SrLaCoH6 (F-43m), (110) surface, 5.1 Å film by PBEsol -> magnetization M 0.06 μ_B/atom
Eu2RuH6 (Fm-3m, no. 225) by r2SCAN -> magnetization M 1.56 μ_B/atom
Hf4Fe (I4/m, no. 87), (100) facet, 11.5 Å thick by PBEsol -> magnetization M 0.00 μ_B/atom
MnCoPt4Ni8 (P-1, no. 2) by r2SCAN -> magnetization M 0.95 μ_B/atom
Mn5Ge, film with its surfaces parallel to the (100) planes, about 7 Å thick, with copper in place of the outermost manganese by HSE12s -> magnetization M 2.02 μ_B/atom
Fe2Cu4Al5In3 (C2) by PBEsol -> magnetization M 0.05 μ_B/atom
Fe5CoNi4 (P4/mmm, no. 123), (110) facet, 7.0 Å thick by HSE06 -> magnetization M 2.12 μ_B/atom
Ni4Co2AuIn3 (Pm) by PBEsol -> magnetization M 0.40 μ_B/atom
Np2Pt2In (P4/mbm, no. 127), (100) facet, 7.6 Å thick by PBEsol -> magnetization M 1.61 μ_B/atom
Pt2Co3Rh5Ni6 (Fmm2) by PBEsol -> magnetization M 0.73 μ_B/atom
orthorhombic perovskite SmRhO3 by PBEsol+U+SOC -> magnetization M 0.99 μ_B/atom
Ti2Pt3Zn (C2/m, no. 12) by HSE06 -> magnetization M 0.11 μ_B/atom
BaFe2H6 (P6/mmm), (10-11) surface, 9.2 Å film by r2SCAN+rVV10 -> magnetization M 0.59 μ_B/atom
WCo (R-3m, no. 166), (10-10) facet, 3.9 Å thick by PBEsol -> magnetization M 0.25 μ_B/atom
Fe4PdNi5 (Pmmm, no. 47) by WC -> magnetization M 1.41 μ_B/atom
TaMnPt2 (I4/mmm) by PBEsol -> magnetization M 0.68 μ_B/atom
RhNi3 (Pm-3m) by PBEsol -> magnetization M 0.61 μ_B/atom
Ta6Mo, (10-11) film, about 8 Å thick ({653} on the underlying cubic axes), with V for the outermost Ta by PBEsol -> magnetization M 0.13 μ_B/atom
V2MnBr6 (C2/m), sheet, 1 layer by LDA (remark: not the ground state) -> magnetization M 1.22 μ_B/atom
Li2EuGeS4 (I-42m, no. 121), (100) facet, 9.7 Å thick by HISS -> magnetization M 0.88 μ_B/atom
FeNiZn2 (P4/mmm, no. 123), (110) facet, 7.4 Å thick by LDA -> magnetization M 0.59 μ_B/atom
Cs2MoOBr5 (I4mm), (100) surface, 3.7 Å film by r2SCAN -> magnetization M 0.11 μ_B/atom
CoPd, film with its surfaces parallel to the (10-10) planes, ~9 Å thick ({211} of the parent cubic lattice) by r2SCAN -> magnetization M 1.12 μ_B/atom
NbV3Te8 (R-3m, no. 166) by LDA -> magnetization M 0.24 μ_B/atom